Computed values

| formula | symmetry | case | functional | remark | result |
|---|---|---|---|---|---|
| 4-formula-unit SrTiO3 perovskite supercell with 1 Ba substituted for Sr | - | film orientation: (001), biaxial strain: +3%, SG: Pm, axes: pseudocubic, a ≤ b | GGA-PBEsol | the same calculation in r2SCAN+rVV10 missed its lab check; for one orientation of the dopants; the cell is polar, so this may be a frozen ferroelectric's response; r2SCAN+rVV10 missed a lab check of how strain shifts anatase's soft mode; omits the quantum motion that keeps real SrTiO3 non-polar | wavenumber of the soft transverse optical phonon polarised along a 109 cm^-1; soft TO mode frequency for E ∥ b 82 cm^-1; frequency of the c-polarised soft phonon 126 cm^-1; relative weight of the soft mode in the phonon part of the permittivity (E ∥ a) 0.11; soft-mode fraction of the ionic dielectric constant along b 0.16; relative contribution of the soft mode to the lattice dielectric constant along c 0.14 |
| Cu (copper) | Fm-3m, cubic | O bound to a monovacancy, O neighboring 4 Cu, incl. vacancy formation, μ_O from H2O with H2 as product | r²SCAN+rVV10 on rescaled r²SCAN geometries | not checked against measurements | solution energy without ZPE correction 2.80 eV; impurity solution energy after r2SCAN zero-point correction 2.55 eV |
| low-density amorphous structure of InGaZnO4 at 5.53 grams per cubic centimetre | - | Ga atom (bonded to 4 O; 3.69 Å from the defect) at interstitial H (charge -1; as H on metal; nearest metals In at 1.7 Å, Ga at 2.9 Å, In at 2.9 Å, Ga at 3.4 Å and Ga at 3.5 Å) | HSE06 on r²SCAN geometries | such values missed their lab check; a learned potential made the glass; usually not the lowest form at this charge; includes a lasting rearrangement of the glass; the sign means little, as η is near 1 | C_Q (e²qQ/h) of ⁷¹Ga 18.8 MHz |
| Pd2Si (dipalladium silicide) | P-62m, hexagonal | Si lattice sites left vacant at random, concentration 17% on the silicon sublattice, 5.8 per 100 sites overall | GGA-PBEsol | many defects may have changed form on relaxing; a cell changed shape, which a film might not allow | crystal density 9.70 g/cm³; volume change relative to the perfect crystal with the same number of lattice sites (uncertainty at least 0.5 percentage points) -2.9 % |
| gas-phase dissociative ionization e⁻ + SnH2(NMe2) → SnH(NMe2) + H⁺ + 2 e⁻ | - | - | PBE0-D3(BJ)//ωB97X-D3(BJ) | not checked against measurements | thermochemical onset at 0 K 15.13 eV |
| Si dangling bond back-bonded to three Si atoms near the Al2O3/Si(001) interface | - | 0.9 Å into the Si from interface 1, the upper (001) face of Si against Al2O3, total charge 0, reaction: Si-H → bare Si + H in a nearby bond | RPBE + transition-state theory with a kT/h prefactor | one path at one site in one model; the same calculation in HSE06 missed its lab check | common logarithm of the forward rate coefficient in s⁻¹, with zero-point correction, at 125 °C -8.1; common logarithm of the forward rate coefficient in s⁻¹, with zero-point correction, at 400 °C 0.7 |
| isolated neutral Rh–Pb atom pair | - | collision treated classically, repulsive wall only, lowest state found, as a function of relative translational energy | scalar-relativistic MP2 | not checked against measurements; far from CCSD(T), as second order isn't enough | MTCS at 100 eV 5.68 Å²; MTCS at 300 eV 3.74 Å² |
| isolated neutral Ne–K atom pair | - | collision treated classically, repulsive wall only, lowest state found, as a function of relative translational energy | scalar-relativistic PBE0 | not checked against measurements | MTCS at 100 eV 2.60 Å²; MTCS at 300 eV 1.38 Å²; MTCS at 1000 eV 0.642 Å²; MTCS at 3000 eV 0.257 Å² |
| an isolated pair of neutral Fe and W atoms | - | lowest electronic state found | scalar-relativistic r²SCAN | - | ΔE from the lowest to the next-lowest electronic configuration found at R = 0.8 Å 0.66 eV; ΔE from the lowest to the next-lowest electronic configuration found at R = 0.9 Å 0.57 eV; ΔE from the lowest to the next-lowest electronic configuration found at R = 1 Å 0.30 eV; ΔE from the lowest to the next-lowest electronic configuration found at R = 1.1 Å 0.01 eV; ΔE from the lowest to the next-lowest electronic configuration found at R = 1.2 Å 0.07 eV; ΔE from the lowest to the next-lowest electronic configuration found at R = 1.3 Å 0.12 eV |
| gaseous RuMeF3 | - | name: trifluoro(methyl)ruthenium | ωB97M-V without VV10//ωB97X-D3(BJ) | a ground state's spin is unsure | permanent dipole moment (PDM) 2.61 D |
| a-InGaZnO (In:Ga:Zn = 10:1:1) | - | O atom (neighbours In at 2.10 Å (which has 6 O), In at 2.17 Å (7 O), In at 2.26 Å (6 O), In at 2.58 Å (6 O)), sample 2, generated by quenching, no defect introduced, smeared by 1 eV, energy axis anchored to the peak position measured for ZnO | r²SCAN with half a core hole | not checked against measurements; a learned potential made the glass | σ_peak (O K-edge absorption, 1st of 2 peaks) 1.36 Mb; σ_peak (O K-edge, 2nd of 2 peaks) 0.89 Mb |
| wurtzite ZnO | P63mc | Na on Zn's site next to a vacancy of Zn, in the lowest form on its migration path | HSE | the pair may not be bound; a rival form or path lies close; not checked against measurements | P_min (q = -3, E_F at VBM), lowest principal value of the elastic dipole tensor P_ij (P > 0 for expansion) 8.0 eV; intermediate principal double-force moment of the defect (elastic dipole, positive = expansive), charge -3, Fermi level at the top of the valence band 8.1 eV; largest principal value of the elastic dipole tensor in charge state -3 with the Fermi level at the VBM (positive for lattice expansion) 8.5 eV |
| bare (0001) face of alpha-phase Al2O3 | - | reaction AlCl3(py)* + pyridine(g) → AlCl3(py)2* (py = pyridine) at a top Al atom (originally bonded to 3 O), A = 1.37 nm² per surface cell | RPBE//r²SCAN+rVV10 | not checked against measurements; a state may be metastable; crowded by its periodic images | energy of reaction for ligand uptake 0.30 eV |
| an interstitial O2 molecule in amorphous In-Zn oxide (In:Zn = 1:3) | - | at a site beside a void where it rests at charge 0 as a triplet O2 molecule, with O bonded to no metal, and O bonded to Zn at 2.47 Å, Fermi level at the conduction band minimum, against O2 gas | HSE06 (relaxed in HSE06) | a learned potential made the glass; not checked against measurements, and a related check on crystals missed; without dispersion; one site in one model; includes a lasting rearrangement of the glass | E_f (q = -2) 0.50 eV |
| surface obtained by adding 5.6 F atoms per nm² to the bare (100) face of TiN | - | recoil ejection of TiF from the surface, center-of-mass impulse on TiF along the outward normal, with its Ti atom 1.79 Å below the highest atom and 5 Ti-N bonds to the substrate, cell area 0.71 nm², T = 0 K | r²SCAN | - | mean length of its Ti-N bonds to the surface (before the kick) 2.17 Å; Ti-F bond length within the group (before the kick) 1.79 Å; net Bader (AIM) charge on the group in the pre-recoil state 1.40 e; net Bader charge of the kicked titanium atom prior to recoil 2.03 e; mean Bader charge ⟨q_N⟩ of its bonding partners before the recoil -1.68 e |
| Mo-site-doped 2H-MoSe2 (P63/mmc) with an atomic ratio Ta/(Mo + Ta) of 2% (3.2×10²⁰ cm⁻³) | - | layered bulk, periodic dopants (q = 0), undoped r2SCAN+rVV10 cell, w/o SOC | r²SCAN on r²SCAN+rVV10 geometries | not checked against measurements | valence band maximum relative to the Fermi level in the undoped crystal with the same hole density and a uniform neutralising background 0.179 eV |
| fragmentation of a free B(OH2) molecule into H2O⁺ + B⁻ by inelastic electron scattering | - | - | CCSD(T)//ωB97X-D3(BJ) | not checked against measurements; the neutral has a lower form | thermochemical onset at 0 K 12.42 eV |
| MoSi2 (moly disilicide) | I4/mmm, tetragonal | unsupported 0.59-nm-thick nanosheet with (101) faces, made, 6 atomic layers thick, terminated on each side by Si 0.99 Å above the next Mo plane before relaxation, ordered top-side Cl adsorption at 7.4×10¹⁴ atoms/cm², [010] transport at 300 K | RPBE on rescaled r²SCAN geometries | not checked against measurements; the adsorbed atoms are so close that they probably repel and overlap | ballistic conductance divided by width (G_b/W) 2.93 G₀/nm; ballistic conductance per unit area 0.380 ×10¹⁵ S/m²; ballistic conductance per unit area normalised by its bulk value 3.41; fraction of bulk conductivity at the same constant scattering time 2.51; ballistic conductance relative to the clean film along the same crystal direction 0.593 |
| wurtzite AlN with Be on 12.5% of the cation sites and Ti on 12.5% of the cation sites | - | stress-free, one quasi-random Al36Be6Ti6N48 cell | r²SCAN | - | open-circuit longitudinal sound velocity along the c axis 9.87 km/s |
| ordered Hf0.5Zr0.5O2 | Cmmm, orthorhombic | W_i center | r²SCAN with HSE06 band edges | a lower state may be missing; spin-orbit coupling matters here, and is left out; less sure for a partly filled d or f shell; the host's gap may be too narrow | E(0/2−) - E_VBM 4.67 eV; E_CBM - E(0/2−) 0.63 eV |
| RhAl (rhodium aluminide) | Pm-3m, cubic | unsupported 0.63-nm-thick nanosheet with (110) faces, made, slab of 3 atomic layers, ordered Cl adlayer (8 atoms/nm²) on the top surface, 300 K, transport along [001] | PBEsol on rescaled r²SCAN geometries | not checked against measurements; the adsorbed atoms are so close that they probably repel and overlap | ballistic conductance divided by width (G_b/W) 5.88 G₀/nm; ballistic conductance per unit area 0.723 ×10¹⁵ S/m²; ballistic conductance per unit area normalised by its bulk value 1.50; fraction of bulk conductivity at the same constant scattering time 1.13; ballistic conductance relative to the clean film along the same crystal direction 0.857 |
| a-InGaZnO (In:Ga:Zn = 4:2:3) | - | O atom (bonded to 3 In and 1 Zn at 1.97 to 2.20 Å), undefected host, quenched structure no. 1 | HSE06 on r²SCAN geometries | such values missed their lab check; a learned potential made the glass | NQCC C_Q for ¹⁷O -1.81 MHz |
| bond scission in adsorbed CH2NCH yielding CH2NC* + H* on the Ni/Si termination of NiSi(010) (Miller indices for b < a < c) | - | - | rev-vdW-DF2 | this method missed its lab check | activation energy from the adsorbed reactant 1.18 eV |
| Ir single atom on pristine 1H-phase WSe2 monolayer, free-standing | - | - | rev-vdW-DF2 on r²SCAN+rVV10 geometries | not checked against measurements | permeation barrier across the sheet, referenced to the lowest-energy site 1.47 eV |
| palladium cadmium phosphide Pd5CdP | P4/mmm, tetragonal | at the r2SCAN equilibrium geometry | HSE06 + Boltzmann transport with a constant relaxation time | the same calculation in r2SCAN missed its lab check on Hall coefficients for a constant mean free path; the mean Hall coefficient's sign depends on the scattering that is assumed | ordinary low-field Hall coefficient R_H for B ∥ a at 295 K (negative for electrons) 0.995 ×10⁻¹⁰ m³/C; initial slope dρ_H/dB of the ordinary Hall resistivity at 295 K for B ∥ c (negative if electron-like) -2.22 ×10⁻¹⁰ m³/C; direction-averaged ordinary low-field Hall coefficient R_H at 295 K (negative for electrons) -0.076 ×10⁻¹⁰ m³/C |
| GaAs | F-43m | in tension along [210], other stresses relaxed | RPBE | - | σ_true at 1% tensile strain 0.86 GPa; σ_true at 2.5% tensile strain 2.12 GPa; σ_true at 5% tensile strain 4.10 GPa; σ_true at 7.5% tensile strain 5.89 GPa; σ_true at 10% tensile strain 7.45 GPa; σ_true at 12.5% tensile strain 8.73 GPa |
| NH2/NH-terminated β-Si3N4(0001) (6.0 NH2 nm⁻², 6.0 NH nm⁻²) | - | band of the twist of NH2 bonded to Hf and Si (one mode per cell) at the reacting site after the step N-H* + Hf(NEtMe)4 → N-Hf(NEtMe)3* + HNEtMe, A_cell = 1.5 nm² | r²SCAN+rVV10 | not checked against measurements; the product may have lower forms | IR intensity per cell with the field normal to the surface 3.5 km/mol |
| amorphous Si36N22C28H54 (SiCN:H, [H] = 39 at.%) | - | reaction Si-CH3 + H2O → Si-OH + CH4 of one molecule with one Si-CH3 bond, product state for one representative 1.87 Å Si–C bond, attacked Si initially coordinated by 2 N and 2 C, leaving C by 3 H and 1 Si at 110°, 111° and 113° to that bond | r²SCAN+rVV10 | the glass is a bond-switching model | net Bader charge of the silicon atom under attack 3.05 e; Bader charge of the molecule-derived O -1.44 e |
| β-Ga2O3 | C2/m | Ag on Ga's site, on the Ga site with 6 O neighbours at a mean 2.00 Å, net spin 1 μB at charge -1 and 0 μB at charge -2 | DD-r²SCAN | - | configuration-coordinate difference ΔQ between the q = -1 and q = -2 equilibrium geometries 3.63 amu^½ Å; largest shift in atomic position between the relaxed -1 and -2 charge states 0.30 Å |
| CH3N/IrAl(110) with mixed Al/Ir termination | - | - | rev-vdW-DF2 | this method missed its lab check | E_f [CH4(g)/NH3(g)/H2(g) reference] 0.68 eV |
| amorphous In-Zn oxide (In:Zn = 1:1) | - | Zn atom (bonded to 4 O; 2.97 Å from the defect) at an O vacancy holding one H (charge -1; as H on metal; the missing O was bonded to 3 In and 1 Zn; nearest metals In at 1.7 Å, In at 2.3 Å, In at 2.5 Å, In at 2.5 Å and Zn at 3.5 Å) | r²SCAN | not checked against measurements; a learned potential made the glass; it may ionize in a larger cell; metals trap two of the electrons, and in HSE06 such forms are almost never as stable as charge +1; without the cell's charged background, about 0.2 eV higher per unit of positive charge; with the core hole its sign may differ | initial-state zinc 1s core-electron binding energy minus its mean value in the film without defects -0.20 eV; Zn 1s binding energy shift in the initial-state approximation, relative to the same atom without the defect 0.07 eV |
| a-InGaZnO (In:Ga:Zn = 1:1:2) | - | Ga atom (neighbours O at 1.80, 1.81, 1.86 and 1.94 Å; nearest metal Zn at 3.16 Å; 2.41 Å from the defect) at interstitial H (charge +1; as a hydroxyl; nearest metals Ga at 2.4 Å, Zn at 2.5 Å, Zn at 2.6 Å, Zn at 2.8 Å and Ga at 2.9 Å) | r²SCAN ΔSCF | not checked against measurements; a learned potential made the glass; without the cell's charged background, about 0.2 eV higher per unit of positive charge | Ga 2p core-level binding energy shift relative to the Ga average in the defect-free film 0.20 eV |